Calculated properties

SiO2 on (111) silicon, Si atom (bonded to 4 Si at 2.33 to 2.36 Å; 2.6 Å from the defect's centre; 7.9 Å into the Si from the other interface) at interstitial H (charge -1; 8.5 Å into the Si from the interface) in a stack
functional: PBEsol ΔSCF on HSE06 geometries
remark: atoms' shifts narrowly missed their lab check; one small model of the interface; the frozen core made Si's shifts 12% too large in test molecules
core-level Si 2p binding-energy shift (relative to the same atom without the defect): -0.48 eV
initial-state part of the Si 2p shift (relative to the same atom without the defect): -0.45 eV
final-state (screening) part of the Si 2p shift (relative to the same atom without the defect): -0.03 eV